Computed values

wurtzite indium monoarsenide [P63mc] was studied in DFT (PBEsol), where its minimum optical phonon frequency ω_min at the Γ point (imaginary modes negative) equals 38.09 1/cm. NbTa3S7Se [P3m1] was studied in PBE+D3(BJ), where its a-axis length equals 3.319 Å, its lattice parameter c equals 23.53 Å, its mass density equals 6.947 g/cm³ and its mean nearest-neighbour distance equals 2.477 Å. Within DFT (PBE), cubic barium metatitanate is found to have an a-axis length of 4.022 Å, a mass density of 5.954 g/cm³ and a mean nearest-neighbour distance of 2.177 Å. Experimentally, it has a = 4.01 Å (cubic, above 120 C) and a density of 6.02 g/cm³ (cubic). La2RuAlO6 [R-3] (-0.5% uniaxial strain along [0001]) was studied in DFT (PBEsol), where its a-axis length equals 5.542 Å, its lattice parameter c equals 12.95 Å, its mass density equals 7.258 g/cm³, its mean nearest-neighbour distance equals 2.012 Å, its minimum first-shell distance around O equals 1.895 Å and its maximum first-shell O–neighbour separation r_max equals 2.032 Å. Sn2CdZn3O8 [Pm] (-2.4% uniaxial strain parallel to [001]) was studied in DFT (PBEsol), where its cell volume per atom equals 11.9 Å^3/atom. Zn2SSe [P3m1] was studied in Stillinger-Weber (force field), where its cell volume per atom equals 21.4 Å^3/atom. Within PET-MAD-S 1.6+D3(BJ) (machine-learned potential), AlGa2As3 [P3m1] is found to have a θ_D^el of 339.8 K. Within optB88-vdW, Ti5S2Se8 [P-3m1] is found to have a formation enthalpy of -1.27 eV/atom.